Simulation summary

Formula & Case & Theory & Remark & Result \\
\hline
amorphous InGaZnO$_4$ generated with a cooling rate of 270 K/ps & O atom (bonded to 1 Ga and 3 Zn at 1.92 to 2.06 Å), defect-free, melt-quenched sample 1 & DFT-r2SCAN & such values missed their lab check; a learned potential made the glass & oxygen-17 quadrupolar coupling C_Q -3.18 MHz; η$_Q$ 0.74 \\
amorphous phase of In-Ga-Zn-O with 1:1:2 cation stoichiometry & O atom (bonded to 2 In, 1 Ga and 1 Zn at 1.82 to 2.27 Å), defect-free, melt-quenched sample 2 & DFT-r2SCAN & such values missed their lab check; a learned potential made the glass & oxygen-17 quadrupolar coupling C_Q -3.05 MHz; η$_Q$ 0.55 \\
amorphous phase of In-Ga-Zn-O with 10:1:1 cation stoichiometry & O atom (bonded to 3 In and 1 Zn; 2.46 Å from the defect) at an O vacancy holding two H (charge +2; as one H on metal and a hydroxyl; the missing O was bonded to 3 In; nearest metals In at 1.8 Å, In at 2.3 Å, In at 2.3 Å, In at 3.2 Å and In at 3.6 Å) & HSE06 on r2SCAN geometries & such values missed their lab check; a learned potential made the glass & oxygen-17 quadrupolar coupling C_Q 1.99 MHz \\
amorphous In-Ga-Zn oxide (In:Ga:Zn = 4:2:3) & O atom (bonded to 2 In and 1 Zn; 2.92 Å from the defect) at an O vacancy holding one H (charge +1; as H on metal; the missing O was bonded to 1 In, 1 Ga and 2 Zn; nearest metals Ga at 1.7 Å, Zn at 2.1 Å, In at 2.5 Å, Zn at 2.8 Å and Zn at 3.5 Å) & DFT-r2SCAN & such values missed their lab check; a learned potential made the glass & oxygen-17 quadrupolar coupling C_Q 4.71 MHz; η$_Q$ 0.56 \\
amorphous oxide of In and Zn in the atomic ratio 1:1 & O atom (bonded to 4 In; 2.97 Å from the defect) at interstitial H (charge -1; as H on metal; nearest metals Zn at 1.7 Å, In at 1.9 Å, Zn at 2.5 Å, Zn at 3.2 Å and In at 3.3 Å) & LAK on r2SCAN geometries & such values missed their lab check; a learned potential made the glass; usually not the lowest form at this charge & oxygen-17 quadrupolar coupling C_Q 1.01 MHz \\
amorphous oxide of In and Ga in the atomic ratio 1:1 & O atom (neighbours Ga at 1.92 Å (which has 4 O), In at 2.12 Å (5 O), In at 2.15 Å (5 O); 2.53 Å from the defect) at an O vacancy (charge 0; the missing O was bonded to 3 Ga; nearest metals Ga at 1.5 Å, Ga at 1.7 Å, Ga at 2.5 Å, In at 3.0 Å and Ga at 3.3 Å) & DFT-r2SCAN & such values missed their lab check; a learned potential made the glass; the sign means little, as η is near 1 & oxygen-17 quadrupolar coupling C_Q 3.92 MHz; η$_Q$ 0.91 \\
non-crystalline Ga$_2$O$_3$ & O atom (bonded to 3 Ga; 3.83 Å from the defect) at an O vacancy holding two H (charge +2; as one H on metal and a hydroxyl; the missing O was bonded to 4 Ga; nearest metals Ga at 1.8 Å, Ga at 2.1 Å, Ga at 2.2 Å, Ga at 2.4 Å and Ga at 3.3 Å) & LAK on r2SCAN geometries & such values missed their lab check; a learned potential made the glass & oxygen-17 quadrupolar coupling C_Q 5.33 MHz \\
amorphous oxide of In and Ga in the atomic ratio 3:1 & O atom (bonded to 3 In at 2.11 to 2.17 Å), defect-free, melt-quenched sample 4 & HSE06 on r2SCAN geometries & such values missed their lab check; a learned potential made the glass & oxygen-17 quadrupolar coupling C_Q 4.05 MHz \\